DFT results

Compound & Case & Functional & Remark & Result \\
\hline
bond scission of adsorbed CH₃CHOH that gives CH₃CHO* and H* on molybdenum (110) & - & r²SCAN+rVV10//rev-vdW-DF2 & the same calculation in rev-vdW-DF2 missed its lab check & activation energy from the adsorbed reactant 0.59 eV \\
bond scission of adsorbed BH₂Cl that gives BHCl* and H* on ruthenium (0001) & - & optB88-vdW//rev-vdW-DF2 & the same calculation in rev-vdW-DF2 missed its lab check & activation energy from the adsorbed reactant 0.20 eV; ETS relative to the gas-phase reactant -2.23 eV \\
the reaction CH3F* → CH3* + F* on Si-terminated tetragonal WSi2(112) & - & optB88-vdW//rev-vdW-DF2 & the same calculation in rev-vdW-DF2 missed its lab check & activation energy from the adsorbed reactant 0.45 eV; ETS relative to the gas-phase reactant 0.19 eV \\
elementary step Al(N(CH₃)₂)(Cp)* → Al(Cp)* + N(CH₃)₂* on the Al/Ni termination of NiAl(110) & - & rev-vdW-DF2 & this method missed its lab check & activation energy from the adsorbed reactant 0.70 eV \\
the reaction P2* → 2 P* on Si-terminated Mo3Si(110) & - & rev-vdW-DF2 & this method missed its lab check; a bond is so stretched that an adsorbate may be little more than its pieces & activation energy from the adsorbed reactant 0.27 eV \\
the reaction BH2OC(CF3)(CHC(CF3)(O))* → hfac* + BH2* on Rh(211) & hfac: hexafluoroacetylacetonate & optB88-vdW//rev-vdW-DF2 & the same calculation in rev-vdW-DF2 missed its lab check & activation energy from the adsorbed reactant 1.24 eV; ETS relative to the gas-phase reactant -1.56 eV \\
the reaction C2H6* → C2H5* + H* on Co/Si-terminated CoSi2(110) & - & r²SCAN+rVV10//rev-vdW-DF2 & the same calculation in rev-vdW-DF2 missed its lab check & activation energy from the adsorbed reactant 0.96 eV; ETS relative to the gas-phase reactant 0.65 eV \\
bond scission of adsorbed CH₃C(O)NCH₂ that gives CH₃C(O)NCH* and H* on copper (111) & - & optB88-vdW//rev-vdW-DF2 & the same calculation in rev-vdW-DF2 missed its lab check & activation energy from the adsorbed reactant 1.38 eV; ETS relative to the gas-phase reactant 0.06 eV \\
dissociation of adsorbed CH₃NH₂ into adsorbed CH₃NH and H on Ni/Si-terminated NiSi(010) (b < a < c setting) & - & rev-vdW-DF2 & this method missed its lab check & activation energy from the adsorbed reactant 0.66 eV; ETS relative to the gas-phase reactant -0.77 eV \\
bond scission of adsorbed CH₂CN that gives CHCN* and H* on cobalt (0001) & - & rev-vdW-DF2 & this method missed its lab check & activation energy from the adsorbed reactant 0.84 eV \\
elementary step CH₃N(C)CH₂CHNC* → CH₃N(C)CH₂CH* + CN* on CoAl(110) with mixed Al/Co termination & - & RPBE//rev-vdW-DF2 & - & activation energy from the adsorbed reactant 1.03 eV \\
bond scission of adsorbed CHOH that gives COH* and H* on iridium (211) & - & r²SCAN+rVV10//rev-vdW-DF2 & the same calculation in rev-vdW-DF2 missed its lab check & activation energy from the adsorbed reactant 0.31 eV \\
the reaction cyclo[CH(SiI2)CHCHCHCH]* → cyclo[CH(SiI)CHCHCHCH]* + I* on Si-terminated TiSi(210) (axes b < c < a) & - & optB88-vdW//rev-vdW-DF2 & the same calculation in rev-vdW-DF2 missed its lab check & activation energy from the adsorbed reactant 0.01 eV \\
reaction chain-C6* → 2 CCC* on Co/Si-terminated CoSi(100) & chain-C6: a chain of bare carbon atoms & RPBE//rev-vdW-DF2 & the barrier may be far too high, as the path may not begin at the reactant's lowest pose & activation energy from the adsorbed reactant 2.07 eV \\
CNH₂* decomposition to CNH* + H* on the Si termination of C49-TiSi₂(021) in the a < c < b cell setting & - & r²SCAN+rVV10//rev-vdW-DF2 & the same calculation in rev-vdW-DF2 missed its lab check & activation energy from the adsorbed reactant 1.18 eV \\
decomposition of SiH₂* into SiH* and H* over the Mo/Si-terminated (110) facet of MoSi₂ in its tetragonal phase & - & r²SCAN+rVV10//rev-vdW-DF2 & the same calculation in rev-vdW-DF2 missed its lab check; only an estimate, as no saddle converged; the top lies below the separated reactants or products & activation energy from the adsorbed reactant 0.11 eV \\